formula & space group & case & functional & remark & result \\
\hline
N-covered Ni2Al3(10-11) surface with Al termination (atomic N adlayer) & - & A = 1.21 nm² & rev-vdW-DF2 & - & work function Φ at 0.8 nm⁻² 3.85 eV; average QTAIM (Bader) charge per adsorbate at 0.8 nm⁻² -2.45 e; work function Φ at 2.5 nm⁻² 3.88 eV; average QTAIM (Bader) charge per adsorbate at 2.5 nm⁻² -2.44 e; work function Φ at 4.1 nm⁻² 4.02 eV; average QTAIM (Bader) charge per adsorbate at 4.1 nm⁻² -2.42 e \\
monoclinic HfO2 & P2_1/c & S_O-Zr_Hf associate, charge +2, on the O site with 3 Hf at 2.04 to 2.14 Å, atom: O with 1 S at 1.71 Å, 2 Hf at 2.15 to 2.24 Å and 1 Zr at 2.28 Å, 1.7 Å from the defect & r2SCAN & - & ground-state q_Bader(O) -1.19 e; shift in the QTAIM atomic charge of O from its value in the defect-free crystal 0.10 e \\
reaction Al(iPr-amd)(CH3)* → Al(iPr-amd)* + CH3* on Al/Cu-terminated θ-CuAl2(101) & - & iPr-amd: N,N'-diisopropylacetamidinate & optB88-vdW//rev-vdW-DF2 & the same calculation in rev-vdW-DF2 missed its lab check & activation energy from the adsorbed reactant 0.64 eV \\
oxygen interstitial near the interface between orthorhombic HfO2(100) and amorphous SiO2 & - & site 0.5 Å deep on the a-SiO2 side of interface 1, coordination 1 Hf + 1 O for q = +1, 1 Hf + 1 Si for q = -2 & HSE06 & one site in one model; this method missed its lab check & isotropic 17O hyperfine parameter at the most spin-polarized atom in charge state +1 -49.6 MHz \\
a-In–Ga–Zn–O with cation ratio In:Ga:Zn = 2:3:1 & - & In atom (neighbours O at 2.05, 2.09, 2.13, 2.15 and 2.16 Å; nearest metal Zn at 3.03 Å; 2.49 Å from the defect) at an O vacancy holding one H (charge 0; as H on metal; the missing O was bonded to 1 In and 2 Ga; nearest metals Ga at 1.8 Å, Ga at 2.0 Å, In at 2.5 Å, In at 2.6 Å and Ga at 3.5 Å) & r2SCAN & a learned potential made the glass; it may ionize in a larger cell; this form is never the stable one in HSE06 & l = 0 component of the spin population in the atom's PAW augmentation sphere 0.005 electrons; p component of the local spin magnetization in the PAW sphere 0.001 electrons; d component of the site-projected spin magnetisation (PAW sphere) 0.000 electrons \\
BN & F-43m & Cr on B's site, charge 0, spin 3/2, about C2v symmetry, nucleus: B with 4 N at 1.49 to 1.58 Å, 2.64 Å from the atom with the most spin, mean of 2 alike & r2SCAN on HSE06 geometries & - & boron-11 quadrupole coupling constant (QCC) 0.35 MHz; net spin within the atom's Voronoi cell 0.017 electrons \\
orthorhombic Si2Zr & Cmcm & point defect Pt_i & PBEsol on r2SCAN geometries & not checked against measurements & dissolution energy of Pt, referenced to bulk Pt -0.45 eV \\
o-phase Hf0.5Zr0.5O2 with W(001) top and bottom electrodes and 6.0 added O per nm² & - & W atom (bonded to 2 O at 2.05 to 2.07 Å and 6 W at 2.69 to 3.23 Å; bonded to the added O; in the electrode's outer plane that the polarization points towards) at interstitial O (1.9 Å into the orthorhombic Hf0.5Zr0.5O2 from the electrode's outer plane that the polarization points towards) in a stack & r2SCAN ΔSCF & atoms' shifts narrowly missed their lab check; one small model of the interface; the stack has a lower, rebuilt form; includes a wider rearrangement of the stack & W 4f7/2 CEBE (zero at EF, scale calibrated to one measured line) 31.43 eV; ΔEB(W 4f) relative to the electrode-interior average without the defect 0.45 eV \\
pristine TiN(100) & - & band of the antisymmetric Ti-N stretch of N bonded to Mo and five Ti (mixed with the N-Mo stretch of Mo bonded to Cl, N and two O; the higher in wavenumber of 2 such; one mode per cell) at the reacting site after the step MoO2Cl2 → MoO2Cl* + Cl*, simulation cell of 1.2 nm² & PBEsol & such values missed their lab check in r2SCAN+rVV10; the product may have lower forms & band position (harmonic approximation) 634 cm-1 \\
bare (111)-oriented iridium surface & - & In atom (bonded to 3 Cl, and to Ir of the surface) of intact adsorbed InCl3, coverage 0.98 × 10¹⁴ cm⁻² & r2SCAN on r2SCAN+rVV10 geometries & at best metastable, as a reacted form is lower & Bader atomic charge q(In) in the electronic ground state 1.28 e; Bader charge of In with the core hole (hole charge included) 1.45 e; ΔN_Bader of the adsorbate (core-hole state minus ground state, overestimates charge transfer) 0.83 \\
hexagonal La2O3(0001) hydroxylated to 10.0 OH groups/nm² & - & surface O atom (bonded to H and La, and to Ta of the adsorbate; donating an H bond to O; 0.3 Å above the adsorbate-free surface's top heavy atom) beside the adsorbed product of the step O-Ta(NMe2)4* + H2O → O-Ta(NMe2)3(OH)* + HNMe2 (earlier: Ta(NMe2)5 binds at O-H and loses NMe2 as HNMe2), coverage 0.83 × 10¹⁴ cm⁻² & HSE06 ΔSCF on r2SCAN+rVV10 geometries & its lab check passed, but had no case like this; one of several forms of this termination; the surface is metastable, as it has a lower form; the substrate's O line converged slowly; the product may have lower forms; a little less sure, as it converged slowly & O 1s BE shift from the substrate signal 2.29 eV \\
GaAlAs2 (P-4m2) with Se on 6.25% of the As sites (1.4×10²¹ cm⁻³) & - & ordered alloy, periodic array of neutral dopants, at the undoped r2SCAN lattice, no spin-orbit coupling & r2SCAN & not checked against measurements & ΔE of the lowest split CBM level (doped minus undoped) -0.168 eV; unfolded spectral weight of the lowest component of the split conduction band minimum 48 %; ΔEC on doping, 2nd-lowest sublevel of the split edge -0.059 eV; spectral weight of the second-lowest level of the split conduction band edge 50 % \\
amorphous In-Ga-Zn oxide (In:Ga:Zn = 1:2:1) & - & In atom (bonded to 6 O; to 5 O without the defect; 2.51 Å from the defect) at interstitial H (charge -1; as a hydroxyl; nearest metals Ga at 2.3 Å, Ga at 2.4 Å, In at 2.5 Å, Ga at 2.6 Å and In at 2.9 Å) & HSE06 on r2SCAN geometries & such values missed their lab check, which had only other elements; a learned potential made the glass; metals trap two of the electrons, and in HSE06 such forms are almost never as stable as charge +1; includes a lasting rearrangement of the glass & ¹¹⁵In quadrupolar coupling constant C_Q 241 MHz \\
CaMgSi2O6 (amorphous) & - & one H2O molecule & transition-state theory on r2SCAN+rVV10 & not checked against measurements; a learned potential made the glass; may hold only below about 10^-7 Pa; for the intact gas, which may also react with the glass; uncertain by an order of magnitude or more; a real film may be far more permeable; in some cells the gas reacts beyond the saddle, or a lower path may be missing, or one of the path's saddles is unconfirmed, so the barrier may be too low & lg P at 25 °C (permeability P in mol/(m·s·Pa), dilute permeant, median over 5 cells) -22.5 \\
gas-phase ligand exchange Rh(acac)(cod) + BCl3 → Rh(cod)Cl + BCl2OC(CH3)(CHC(CH3)(O)) & - & acac: acetylacetonate, cod: 1,5-cyclooctadiene & PBE0-D3(BJ)//ωB97X-D3(BJ) & not checked against measurements & enthalpy of the singlet transition state for step 1 of 2 relative to the separated reactants at 298 K -7.8 kJ mol⁻¹ \\
a-In–Ga–Zn–O with cation ratio In:Ga:Zn = 2:1:2 & - & O atom (bonded to 1 In, 1 Ga and 2 Zn at 1.98 to 2.19 Å), defect-free quenched configuration #5 & LAK on r2SCAN geometries & such values missed their lab check; a learned potential made the glass & oxygen-17 quadrupolar coupling C_Q 2.31 MHz \\
gaseous CuCp(C2Me2) & - & name: (2-butyne)(cyclopentadienyl)copper & G0W0@ωB97X-D3(BJ)//ωB97X-D3(BJ) & not checked against measurements & electron binding energy of occupied level 1, numbered downward from the highest with degenerate levels taken together 7.1 eV; electron binding energy of occupied level 2, numbered downward from the highest with degenerate levels taken together 7.4 eV; electron binding energy of occupied level 3, numbered downward from the highest with degenerate levels taken together 9.1 eV; electron binding energy of occupied level 4, numbered downward from the highest with degenerate levels taken together 9.5 eV; electron binding energy of occupied level 5, numbered downward from the highest with degenerate levels taken together 9.6 eV; electron binding energy of occupied level 6, numbered downward from the highest with degenerate levels taken together 9.9 eV \\
amorphous In-Zn mixed oxide with a molar In-to-Zn ratio of 1:1 & - & In atom (neighbours O at 2.09, 2.09, 2.11, 2.20 and 2.26 Å; nearest metal Zn at 3.21 Å; 4.7 Å from the defect) at an O vacancy holding one H (charge 0; as H on metal; the missing O was bonded to 3 In; nearest metals In at 2.0 Å, In at 2.3 Å, Zn at 2.8 Å, In at 2.8 Å and Zn at 3.2 Å) & LAK on r2SCAN geometries & a learned potential made the glass; it may ionize in a larger cell; this form is never the stable one in HSE06 & l = 0 component of the spin population in the atom's PAW augmentation sphere 0.002 electrons; p component of the local spin magnetization in the PAW sphere 0.001 electrons; d component of the site-projected spin magnetisation (PAW sphere) 0.001 electrons \\
amorphous Si3N4 with 4.3 F and 4.3 NH per nm² & - & etch step (*N)2(*NH)SiF + HF(g) + H2O(g) → (*N)(*NH)SiF2 + *NH + H2O(g) (HF breaking the Si-N back bond (to *N), with H2O as the proton's relay), at the Si that starts bonded to F at 1.59, N at 1.69, N at 1.80 and N at 1.84 Å, whose 1.80 Å bond breaks, 1.16 nm² cell & RPBE//r2SCAN+rVV10 & not checked against measurements; a better way to the gas may need less; a ligand bridges two atoms, which the equation doesn't show; its edge-sharing tetrahedra may be unusually reactive; one patch of a glass that a learned potential made; one site of one small amorphous model; the surface is metastable, as it has a lower form & desorption energy E_des of the volatile product 0.17 eV \\
H-passivated Ge(111), one H per top Ge, with 14.4 nm⁻² O added by adsorption & - & reaction H2O(g) → O(surface) + H2(g), cell area 1.25 nm² & rev-vdW-DF2//r2SCAN+rVV10 & r2SCAN+rVV10 missed its lab check on metals; a rebuilt layer, which a real surface needn't reach & average reaction energy from zero to this coverage -0.03 eV \\
HfO4Zr & Pc & point defect Co_Hf, polar orthorhombic phase, Hf and Zr in alternate (001) planes, charge -3, spin 1, about C1 symmetry, nucleus: O with 1 Zr at 2.01 Å, 1 Hf at 2.04 Å and 1 Co at 2.07 Å, 2.07 Å from the atom with the most spin & HSE06 & - & isotropic part of the ¹⁷O hyperfine tensor -11.5 MHz; electron–nuclear dipolar coupling constant T for ¹⁷O (A∥ = A_iso + 2T) -1.52 MHz; e²qQ/h for ¹⁷O -1.66 MHz; EFG asymmetry (Vxx − Vyy)/Vzz 0.71; net spin within the atom's Voronoi cell 0.009 electrons; local s-channel spin population (PAW-sphere projection) 0.002 electrons \\
product complex of the gas-phase ligand exchange Nb(N(CH3)2)5 + AlH(CH3)2 → NbH(N(CH3)2)4 + Al(N(CH3)2)(CH3)2 & - & singlet spin state & ωB97X-D3(BJ) & - & r(Al–N) for the bond made in the reaction 1.91 angstrom; Mayer bond index of the Al-N bond that the reaction creates 0.63 \\
low-cristobalite SiO2 (101) facet terminated by single silanols at 4.9/nm² & - & O atom (in CHFeO2; bonded to C and Fe; accepting an H bond from O; one of 2 alike) of the adsorbed product of the step O-Fe(C5H5)* + HCOOH → O-Fe(O2CH)* + CpH (earlier: FeCp2 binds at O-H and loses Cp as CpH), coverage 0.61 × 10¹⁴ cm⁻² & r2SCAN on r2SCAN+rVV10 geometries & the product may have lower forms; less sure, as electrons probably drifted into a level that the hole pulls down & Bader charge of O with the core hole (hole charge included) -0.72 e; ΔN_Bader of the adsorbate (core-hole state minus ground state, overestimates charge transfer) 0.17 \\
orthorhombic CMo2 & Pbcn & point defect In_i & PBEsol on r2SCAN geometries & not checked against measurements & dissolution energy of In, referenced to bulk In 7.78 eV \\
aqueous oxidation of the Si-H bond of SiH3-H by peracetic acid with HF & - & 3 extra explicit H2O, preassociated etchant at 1 mol/L, concerted oxidation & ωB97M-V/SMD//B3LYP-D4 & this method missed its lab check; the change with temperature is unreliable & activation free energy at 80 °C (largest rise from the reactants or any earlier minimum) 148.0 kJ mol⁻¹; lg(k/s⁻¹) per bond from Eyring theory at 80 °C and c(preassociated etchant) = 1 mol/L -9.0 \\
amorphous InGaZnO4 of low density (5.24 g/cm³) & - & O atom (neighbours Ga at 1.86 Å (which has 3 O), Zn at 1.99 Å (4 O), In at 2.09 Å (5 O); 2.78 Å from the defect) at an O vacancy (charge 0; the missing O was bonded to 2 Ga and 1 Zn; nearest metals Ga at 1.3 Å, Ga at 1.5 Å, Zn at 3.1 Å, Ga at 3.9 Å and In at 3.9 Å) & HSE06 on r2SCAN geometries & such values missed their lab check; a learned potential made the glass & oxygen-17 quadrupolar coupling C_Q 5.87 MHz; electric-field-gradient (EFG) asymmetry η 0.29 \\
lone Bi ad-atom on Ta(110) & - & - & r2SCAN+rVV10 & this method missed its lab check on barriers & lowest-barrier direction's hop activation energy 0.369 eV \\
CH2C(CH)O adsorbed on the Al/Cu-terminated (001) surface of η2-CuAl, indexed with b < c < a & - & - & optB88-vdW//rev-vdW-DF2 & the same calculation in rev-vdW-DF2 missed its lab check & ΔE_form with CH4, H2O and H2 gases as the energy reference 1.99 eV \\
free-standing α-Al2O3(01-12) slab (corundum, R-3c) with 8 cation layers & - & indexed on a 4.8 × 4.8 × 13.0 Å cell, 2×2 supercell, clean, 1 La substituting for Al per 97 Å² cell in the second cation layer & r2SCAN+rVV10 & not checked against measurements & average bond-vector change from doping in cation layer 1, counting from the doped side 0.14 angstrom; average bond-vector change from doping in cation layer 2, counting from the doped side 0.18 angstrom; average bond-vector change from doping in cation layer 3, counting from the doped side 0.08 angstrom; average bond-vector change from doping in cation layer 4, counting from the doped side 0.05 angstrom; average bond-vector change from doping in cation layer 5, counting from the doped side 0.02 angstrom; average bond-vector change from doping in cation layer 6, counting from the doped side 0.01 angstrom \\
wurtzite AlN doped with Mg on 12.5% of cation sites and charge-compensated by vacancies on 4.17% of the N sites & - & fully relaxed, single Al42Mg6N46 SQS & r2SCAN & the same calculation in HSE06 missed its lab check & calculated energy band gap (counting any defect levels) 1.28 eV \\
orthorhombic Hf0.5Zr0.5O2 between TiN(111) electrodes with 5.6 more O per nm² & - & La on Ti's site (0.3 Å outside the electrode's outer plane that the polarization points towards; nearest its centre are La at 0.0 Å, N at 2.4 Å and O at 2.4 Å) in a stack & PBEsol on r2SCAN geometries & atoms' shifts narrowly missed their lab check; one small model of the interface; the oxide has a head-to-head domain wall & defect-induced initial-state Ti 2p binding-energy shift for one atom 3.2 Å from the defect center (highest value among 4 site types at that distance) 0.20 eV \\
Ag impurity at the Mo(110)/bcc-Ta(110) coincidence-site-lattice interface & - & solute replacing Mo at its most open site, area per solute 0.63 nm², 9:8 surface unit-cell matching, misorientation 19.5°, Ta ε = 1.1% / 1.1% & r2SCAN & not checked against measurements; an idealized interface, with no sites tried inside the Ta; an atom of the conductor has entered the other material & segregation energy ΔE_seg from a bulk Mo substitutional site (negative if bound) -0.60 eV \\